Calculations on the Ti-Au-Ag compound Ti2AuAg (I4/mmm) with AM05 (remark: doubtful: it includes the strain energy of another functional's geometry) yield an energy relative to the Pmma structure of 108.6 meV/atom.

Calculations on the Nb-Pt compound NbPt (R-3m) with rSCAN (remark: doubtful: it includes the strain energy of another functional's geometry) yield an energy relative to the Pmma structure of 305.1 meV/atom.

With WC, we obtain for the Pd-Cu-Sn compound Pd2CuSn (Pmmm) (remark: doubtful: it includes the strain energy of another functional's geometry) an energy relative to the Pmma structure of 2.93 meV/atom.